Crystal & Space group & Functional & Volume [Å³/atom] \\
\hline
Al1 O2 S1 Ti4 & #187 & DFT (PBEsol) & 12.2 \\